Relaxed structures from a DFT study of an O vacancy near the interface of amorphous Al2O3 on monolayer MoS2

They can include metastable forms and reference structures, such as a clean host or a free molecule. Learned potentials proposed many of the starting structures, and made any amorphous part.

A periodic cell (Al60H8Mo16O93S32, charge +2), relaxed in HSE06+D3(BJ):
209
Lattice="12.6898 0 0 0 10.9897 0 0 0 19.6064" pbc="T T T"
S 3.718 1.746 1.571
S 6.887 1.746 1.575
S 10.056 1.744 1.58
S 0.521 1.762 1.626
S 2.121 4.495 1.585
S 5.301 4.487 1.575
S 8.473 4.489 1.575
S 11.648 4.494 1.572
S 0.54 7.24 1.562
S 3.722 7.23 1.569
S 6.885 7.235 1.579
S 10.051 7.245 1.575
S 2.139 9.98 1.589
S 5.309 9.985 1.569
S 8.473 9.986 1.577
S 11.612 9.981 1.593
Mo 2.133 0.837 3.11
Mo 5.299 0.829 3.108
Mo 8.468 0.826 3.113
Mo 11.634 0.821 3.125
Mo 0.536 3.595 3.136
Mo 3.714 3.574 3.113
Mo 6.886 3.575 3.115
Mo 10.063 3.583 3.113
Mo 2.129 6.331 3.107
Mo 5.297 6.314 3.115
Mo 8.475 6.317 3.111
Mo 11.646 6.328 3.101
Mo 0.525 9.064 3.105
Mo 3.73 9.056 3.106
Mo 6.891 9.073 3.113
Mo 10.048 9.07 3.128
S 3.716 1.741 4.643
S 10.053 1.751 4.645
S 11.639 4.52 4.644
S 0.539 7.239 4.645
S 6.886 7.237 4.647
S 10.061 7.234 4.648
S 2.124 9.97 4.606
S 5.302 9.987 4.648
S 0.538 1.746 4.657
S 6.882 1.743 4.653
S 2.134 4.507 4.656
S 5.297 4.484 4.654
S 8.475 4.488 4.655
S 3.715 7.234 4.652
S 8.466 9.989 4.663
S 11.642 9.979 4.66
H 1.968 10.665 6.616
H 8.289 7.046 6.764
H 8.926 1.928 7.042
O 11.368 3.466 7.337
H 3.154 2.29 7.357
O 2.191 2.596 7.409
O 2.208 10.888 7.523
O 11.618 6.527 7.709
O 8.481 6.888 7.696
O 10.516 9.105 7.693
O 9.36 1.61 7.835
O 4.666 2.032 7.806
O 12.287 0.621 7.856
O 0.701 8.86 7.899
O 6.593 4.547 7.963
Al 11.14 1.977 8.124
O 3.814 4.774 8.108
Al 11.973 4.838 8.142
O 1.034 5.306 8.088
Al 10.202 7.503 8.187
Al 11.955 9.848 8.238
Al 1.268 1.296 8.29
Al 0.713 7.101 8.309
O 2.68 7.551 8.315
Al 5.212 3.601 8.39
O 4.51 9.894 8.416
Al 2.173 4.037 8.486
Al 7.074 6.062 8.547
Al 2.45 9.342 8.478
O 5.573 7.131 8.56
Al 5.113 0.599 8.692
Al 3.919 6.405 8.745
O 6.777 1.074 9.138
O 0.481 2.741 9.286
Al 5.479 8.726 9.336
Al 8.501 1.379 9.39
O 2.288 1.06 9.737
O 10.804 1.895 9.891
O 11.533 4.758 9.877
O 10.068 7.142 9.894
O 0.175 7.26 10.019
O 11.993 9.895 10.032
O 9.319 0.014 10.153
O 5.258 3.428 10.198
O 2.629 3.745 10.169
O 6.827 9.36 10.227
O 7.546 6.153 10.254
O 2.141 9.583 10.27
O 4.822 0.54 10.513
O 3.669 6.175 10.512
O 7.99 2.531 10.645
Al 1.632 2.393 10.697
Al 11.801 3.175 10.656
Al 11.473 6.327 10.746
Al 11.161 0.279 10.804
Al 6.165 1.932 10.835
O 4.609 8.598 10.861
Al 0.51 8.8 10.901
Al 3.106 0.094 10.96
Al 3.966 4.469 11.093
Al 8.181 10.083 11.053
Al 8.872 7.082 11.258
O 0.035 0.966 11.445
Al 3.325 7.623 11.55
Al 6.774 5.556 11.698
Al 5.608 9.949 11.705
O 9.089 8.779 11.773
O 0.497 3.246 11.873
O 7.035 0.164 12.002
O 10.559 3.425 12.041
Al 8.833 3.061 12.053
O 10.13 6.136 12.122
O 1.667 7.908 12.136
O 2.592 1.679 12.213
O 5.273 4.948 12.303
O 12.48 5.667 12.272
O 11.964 8.377 12.313
O 3.903 10.342 12.447
O 10.561 10.805 12.493
O 5.833 2.277 12.624
O 7.694 4.29 12.609
O 2.841 4.404 12.648
O 7.651 6.765 12.662
Al 0.733 1.555 12.937
Al 10.446 9.076 12.911
Al 0.964 4.442 13.11
Al 10.921 4.85 13.071
Al 0.368 7.151 13.125
O 3.97 7.209 13.193
O 6.215 9.044 13.179
O 8.78 1.792 13.258
Al 7.04 1.211 13.582
Al 10.308 1.03 13.71
Al 3.173 2.82 13.678
Al 5.997 3.814 13.659
O 1.439 0.085 13.848
Al 8.156 5.631 13.893
Al 3.337 5.701 13.919
Al 3.187 10.951 13.874
O 11.987 1.538 14.131
O 1.483 5.906 14.128
Al 4.868 8.429 14.091
O 1.451 2.892 14.188
O 12.143 4.327 14.345
O 9.598 4.668 14.306
O 9.457 8.637 14.396
O 4.264 4.118 14.605
O 3.791 1.426 14.686
O 6.614 5.183 14.709
O 11.976 7.115 14.681
Al 7.47 9.12 14.673
O 6.765 2.601 14.82
O 6.927 10.894 14.831
O 3.744 9.61 14.949
O 11.737 9.756 14.988
Al 0.279 10.956 15.14
O 9.796 0.392 15.223
Al 12.602 2.828 15.4
O 6.021 8.108 15.425
O 3.577 6.318 15.604
O 8.513 6.535 15.615
Al 10.209 7.092 15.638
Al 12.667 5.612 15.67
Al 9.837 4.292 16.039
Al 12.5 8.409 16.012
Al 10.043 9.737 15.975
O 1.194 9.606 16.186
O 0.5 1.315 16.306
O 10.75 2.804 16.298
Al 7.196 5.594 16.288
Al 4.197 1.572 16.418
Al 4.273 4.897 16.433
O 10.934 5.602 16.403
O 8.249 9.518 16.37
Al 7.197 2.501 16.48
O 0.73 4.128 16.496
Al 2.913 9.674 16.492
O 0.812 6.99 16.648
Al 9.967 1.289 16.712
O 10.847 8.289 16.744
Al 7.105 10.861 16.662
O 8.094 4.085 16.767
O 3.69 3.204 16.926
Al 2.503 6.813 16.939
O 5.846 1.335 16.959
Al 5.329 7.882 17.002
O 8.265 1.293 17.144
O 3.058 0.344 17.16
O 5.704 6.028 17.165
O 3.547 8.23 17.334
Al 2.099 3.842 17.548
O 10.635 10.878 17.489
O 5.937 9.511 17.642
Al 1.409 0.857 17.715
O 2.931 5.356 17.798
H 11.396 10.722 18.073
O 1.67 2.442 18.548
H 5.606 9.813 18.497
O 0.441 10.814 18.662
H 1.203 2.473 19.404
H 0.761 10.266 19.377

A periodic cell (Al60H8Mo16O93S32, charge +1, net moment 1 μB), relaxed in HSE06+D3(BJ):
209
Lattice="12.6898 0 0 0 10.9897 0 0 0 19.6064" pbc="T T T"
S 3.651 1.741 1.579
S 6.818 1.739 1.58
S 9.989 1.737 1.585
S 0.454 1.756 1.633
S 2.052 4.48 1.603
S 5.229 4.479 1.583
S 8.403 4.482 1.58
S 11.583 4.484 1.578
S 0.476 7.227 1.563
S 3.655 7.218 1.573
S 6.817 7.227 1.586
S 9.982 7.237 1.578
S 2.072 9.971 1.589
S 5.241 9.976 1.575
S 8.402 9.977 1.581
S 11.546 9.976 1.593
Mo 2.065 0.827 3.114
Mo 5.232 0.82 3.115
Mo 8.4 0.818 3.118
Mo 11.567 0.814 3.13
Mo 0.469 3.586 3.149
Mo 3.646 3.566 3.127
Mo 6.817 3.567 3.123
Mo 9.994 3.577 3.118
Mo 2.062 6.319 3.113
Mo 5.23 6.306 3.122
Mo 8.405 6.31 3.117
Mo 11.579 6.321 3.103
Mo 3.662 9.046 3.11
Mo 0.457 9.054 3.104
Mo 6.823 9.064 3.12
Mo 9.981 9.063 3.129
S 3.649 1.728 4.649
S 9.985 1.744 4.649
S 11.568 4.516 4.649
S 0.471 7.232 4.646
S 2.054 9.958 4.605
S 0.472 1.734 4.665
S 6.814 1.734 4.659
S 2.066 4.5 4.67
S 5.231 4.477 4.663
S 8.406 4.481 4.66
S 3.647 7.225 4.658
S 6.819 7.229 4.656
S 9.995 7.228 4.65
S 5.233 9.977 4.654
S 8.4 9.981 4.667
S 11.577 9.97 4.66
H 1.977 10.639 6.598
H 8.308 7.016 6.769
H 8.982 1.919 7.04
H 3.178 2.301 7.337
O 11.372 3.484 7.331
O 2.215 2.606 7.384
O 2.237 10.884 7.495
O 11.635 6.547 7.7
O 8.495 6.886 7.707
O 10.533 9.115 7.68
O 12.312 0.625 7.843
O 9.402 1.619 7.846
O 4.693 2.025 7.792
O 0.723 8.869 7.881
O 6.604 4.55 7.99
Al 11.188 1.997 8.138
O 3.822 4.774 8.115
Al 11.988 4.858 8.127
O 1.051 5.317 8.073
Al 10.217 7.517 8.187
Al 11.975 9.852 8.229
Al 1.299 1.295 8.254
Al 0.739 7.114 8.305
O 2.698 7.555 8.322
Al 5.22 3.597 8.395
O 4.521 9.883 8.43
Al 2.175 4.035 8.483
Al 2.475 9.351 8.479
Al 7.091 6.064 8.574
O 5.583 7.122 8.582
Al 5.133 0.595 8.692
Al 3.926 6.4 8.764
O 6.802 1.072 9.136
O 0.484 2.751 9.239
Al 8.528 1.393 9.394
Al 5.485 8.715 9.362
O 2.318 1.078 9.695
O 10.828 1.91 9.901
O 11.553 4.791 9.859
O 10.089 7.169 9.893
O 0.208 7.28 10.012
O 12.009 9.895 10.018
O 9.338 0.023 10.153
O 5.244 3.398 10.193
O 2.618 3.745 10.166
O 6.846 9.346 10.227
O 7.58 6.168 10.276
O 2.144 9.618 10.254
O 4.839 0.531 10.505
O 3.679 6.161 10.527
O 8.007 2.564 10.629
Al 1.61 2.379 10.667
Al 11.79 3.221 10.653
Al 11.504 6.358 10.746
Al 11.19 0.283 10.796
Al 6.188 1.923 10.822
O 4.627 8.565 10.894
Al 0.548 8.818 10.899
Al 3.113 0.116 10.951
Al 3.971 4.453 11.097
Al 8.201 10.081 11.05
Al 8.91 7.104 11.281
O 0.09 0.959 11.4
Al 3.378 7.569 11.62
Al 6.808 5.589 11.726
Al 5.618 9.949 11.721
O 0.49 3.248 11.846
O 9.126 8.798 11.79
O 7.057 0.154 11.987
Al 8.841 3.094 12.05
O 10.556 3.484 12.017
O 10.188 6.181 12.112
O 1.717 7.914 12.141
O 2.598 1.667 12.159
O 5.306 4.955 12.274
O 12.524 5.684 12.255
O 12.011 8.398 12.309
O 3.903 10.344 12.429
O 10.612 10.816 12.482
O 5.88 2.26 12.591
O 2.845 4.403 12.64
O 7.693 4.304 12.655
O 7.694 6.769 12.699
Al 0.729 1.55 12.917
Al 10.494 9.096 12.939
Al 0.978 4.436 13.092
Al 10.934 4.886 13.076
Al 0.408 7.159 13.123
O 8.818 1.787 13.2
O 6.216 9.033 13.172
O 3.985 7.154 13.303
Al 7.085 1.222 13.567
Al 3.177 2.726 13.61
Al 6.06 3.791 13.612
Al 10.325 1.035 13.697
O 1.416 0.057 13.799
Al 3.154 10.867 13.87
Al 3.336 5.629 13.985
Al 8.125 5.659 13.993
O 11.992 1.554 14.099
O 1.464 2.87 14.143
O 1.512 5.899 14.132
Al 4.902 8.423 14.132
O 12.166 4.338 14.313
O 9.611 4.703 14.297
O 4.35 3.897 14.428
O 9.474 8.672 14.408
O 3.748 1.337 14.664
O 12.015 7.134 14.666
Al 7.488 9.153 14.703
O 6.871 2.626 14.771
O 6.553 5.22 14.818
O 6.937 10.916 14.794
O 3.698 9.544 14.931
O 11.741 9.76 14.961
Al 0.284 10.954 15.122
O 9.794 0.416 15.205
Al 12.605 2.837 15.387
O 6.04 8.211 15.459
O 8.536 6.574 15.591
Al 10.233 7.117 15.634
Al 0.043 5.63 15.661
O 3.636 5.879 15.773
Al 9.872 4.326 16.034
Al 12.547 8.399 16.003
Al 10.054 9.77 15.986
Al 4.575 4.415 16.142
O 1.186 9.632 16.189
O 0.511 1.311 16.271
O 10.773 2.821 16.263
Al 4.122 1.5 16.404
O 10.982 5.634 16.381
Al 7.228 5.689 16.438
O 8.254 9.6 16.381
Al 7.099 2.681 16.494
O 0.718 4.12 16.464
Al 2.908 9.577 16.5
O 0.95 7.007 16.574
Al 7.102 10.981 16.621
Al 9.91 1.347 16.679
O 10.885 8.315 16.74
O 3.515 3.125 16.834
O 8.194 4.167 16.774
O 5.792 1.385 16.889
O 8.21 1.42 17.1
Al 2.621 6.638 17.074
Al 5.52 8.041 17.126
O 3.045 0.26 17.181
O 3.64 8.152 17.278
O 6.183 6.506 17.536
O 10.591 10.938 17.479
Al 2.05 3.878 17.586
O 5.95 9.746 17.645
Al 1.394 0.832 17.691
H 11.362 10.8 18.056
O 2.607 5.362 18.208
H 5.562 10.115 18.444
O 1.628 2.412 18.534
O 0.379 10.841 18.655
H 0.679 10.226 19.322
H 1.145 2.44 19.377

A periodic cell (Al60H8Mo16O93S32), relaxed in HSE06+D3(BJ):
209
Lattice="12.6898 0 0 0 10.9897 0 0 0 19.6064" pbc="T T T"
S 0.392 1.744 1.624
S 3.59 1.729 1.567
S 6.756 1.727 1.567
S 9.928 1.725 1.573
S 1.991 4.467 1.593
S 5.167 4.468 1.57
S 8.341 4.471 1.565
S 11.524 4.471 1.565
S 0.417 7.215 1.55
S 3.593 7.208 1.564
S 6.755 7.216 1.573
S 9.921 7.226 1.565
S 2.015 9.958 1.577
S 5.178 9.963 1.568
S 8.341 9.965 1.569
S 11.488 9.967 1.579
Mo 2.004 0.815 3.103
Mo 5.172 0.808 3.104
Mo 8.338 0.807 3.105
Mo 11.507 0.802 3.119
Mo 0.408 3.573 3.14
Mo 3.585 3.554 3.116
Mo 6.756 3.556 3.109
Mo 9.932 3.566 3.105
Mo 2.002 6.306 3.102
Mo 5.17 6.295 3.111
Mo 8.344 6.3 3.103
Mo 11.518 6.309 3.09
Mo 0.398 9.044 3.091
Mo 3.6 9.035 3.103
Mo 6.762 9.051 3.11
Mo 9.922 9.053 3.116
S 3.589 1.716 4.637
S 6.754 1.724 4.646
S 9.922 1.733 4.637
S 8.345 4.47 4.647
S 11.505 4.505 4.637
S 0.411 7.221 4.633
S 3.586 7.212 4.648
S 6.758 7.216 4.645
S 9.935 7.217 4.636
S 1.99 9.948 4.596
S 5.173 9.966 4.645
S 11.517 9.959 4.648
S 0.412 1.723 4.655
S 2.005 4.488 4.66
S 5.171 4.465 4.652
S 8.34 9.97 4.654
H 1.981 10.618 6.602
H 8.35 6.981 6.762
H 9.059 1.965 7.061
H 3.212 2.307 7.329
O 11.398 3.494 7.334
O 2.247 2.61 7.373
O 2.277 10.88 7.482
O 11.666 6.556 7.692
O 8.525 6.879 7.704
O 10.57 9.121 7.668
O 12.354 0.626 7.844
O 4.722 2.02 7.779
O 9.46 1.63 7.864
O 0.759 8.874 7.874
O 6.623 4.554 7.986
O 3.845 4.771 8.115
Al 12.019 4.87 8.126
O 1.082 5.323 8.071
Al 1.343 1.294 8.246
Al 11.254 2.014 8.171
Al 10.248 7.526 8.184
Al 12.009 9.855 8.234
Al 0.778 7.123 8.309
O 2.729 7.556 8.327
Al 5.242 3.592 8.397
O 4.545 9.874 8.445
Al 2.196 4.03 8.489
Al 2.517 9.356 8.489
Al 7.117 6.063 8.583
O 5.607 7.121 8.592
Al 5.155 0.594 8.697
Al 3.952 6.395 8.777
O 6.829 1.056 9.121
O 0.511 2.754 9.218
Al 8.546 1.383 9.389
Al 5.512 8.708 9.388
O 2.361 1.089 9.682
O 10.882 1.916 9.928
O 11.587 4.812 9.856
O 10.124 7.191 9.887
O 0.245 7.295 10.01
O 12.039 9.897 10.018
O 9.368 0.027 10.155
O 5.26 3.376 10.184
O 2.636 3.74 10.17
O 6.88 9.333 10.244
O 7.617 6.172 10.274
O 2.166 9.64 10.252
O 4.865 0.531 10.504
O 3.702 6.145 10.532
O 8.032 2.563 10.613
Al 1.623 2.369 10.668
Al 11.806 3.255 10.672
Al 11.234 0.285 10.807
Al 6.213 1.917 10.836
Al 11.543 6.381 10.751
O 4.65 8.546 10.915
Al 0.591 8.829 10.911
Al 3.137 0.131 10.96
Al 3.998 4.437 11.112
Al 8.234 10.087 11.069
Al 8.95 7.128 11.287
O 0.154 0.947 11.392
Al 6.852 5.595 11.736
Al 3.428 7.524 11.661
Al 5.64 9.942 11.747
O 0.51 3.251 11.842
O 9.182 8.819 11.806
O 7.074 0.158 11.986
Al 8.861 3.108 12.035
O 10.575 3.519 12.013
O 10.244 6.214 12.099
O 1.768 7.913 12.143
O 2.62 1.664 12.155
O 5.343 4.953 12.253
O 12.572 5.696 12.251
O 12.065 8.415 12.318
O 3.924 10.349 12.43
O 10.655 10.828 12.485
O 5.906 2.273 12.591
O 7.738 4.317 12.638
O 2.879 4.389 12.649
O 7.745 6.792 12.681
Al 0.762 1.55 12.921
Al 10.551 9.112 12.984
Al 1.015 4.434 13.099
Al 10.963 4.918 13.077
Al 0.462 7.16 13.132
O 8.846 1.793 13.17
O 6.22 9.018 13.185
O 4.016 7.11 13.345
Al 7.109 1.247 13.584
Al 3.21 2.721 13.627
Al 6.093 3.81 13.639
Al 10.34 1.048 13.693
O 1.423 0.044 13.794
Al 3.161 10.844 13.873
Al 8.152 5.71 14.011
O 12.009 1.56 14.084
O 1.483 2.863 14.138
Al 3.395 5.57 14.062
O 1.555 5.884 14.149
Al 4.917 8.399 14.158
O 12.19 4.347 14.301
O 9.649 4.768 14.288
O 9.485 8.676 14.429
O 4.373 3.887 14.451
O 3.745 1.311 14.662
O 6.592 5.268 14.742
O 12.065 7.15 14.659
Al 7.495 9.161 14.732
O 6.909 2.629 14.771
O 6.953 10.917 14.774
O 3.678 9.51 14.927
O 11.733 9.767 14.927
Al 0.279 10.959 15.11
O 9.786 0.439 15.194
Al 12.595 2.843 15.384
O 6.046 8.236 15.482
O 8.514 6.591 15.621
Al 0.064 5.642 15.657
Al 10.195 7.137 15.675
O 3.673 5.799 15.849
Al 9.885 4.358 16.026
Al 12.553 8.391 15.987
Al 10.049 9.804 15.996
O 10.778 2.836 16.229
O 1.166 9.636 16.198
O 0.506 1.309 16.26
Al 4.674 4.307 16.265
Al 4.089 1.469 16.407
O 11.004 5.667 16.378
O 8.258 9.641 16.393
Al 6.966 2.799 16.534
O 0.697 4.121 16.465
Al 7.162 5.618 16.459
Al 2.895 9.542 16.502
Al 7.084 0.043 16.608
O 0.98 7.012 16.581
Al 9.84 1.402 16.657
O 10.9 8.347 16.744
O 3.434 3.062 16.829
O 8.264 4.19 16.765
O 5.743 1.312 16.868
O 8.149 1.488 17.09
Al 2.651 6.6 17.096
O 3.018 0.221 17.194
Al 5.562 8.065 17.16
O 3.651 8.139 17.293
O 10.556 0.008 17.469
Al 2.028 3.863 17.581
O 6.288 6.591 17.601
Al 1.377 0.821 17.682
O 5.972 9.763 17.673
H 11.332 10.88 18.041
O 2.551 5.341 18.255
H 5.493 10.185 18.389
O 1.575 2.4 18.54
O 0.344 10.873 18.683
H 0.607 10.092 19.163
H 1.047 2.431 19.351
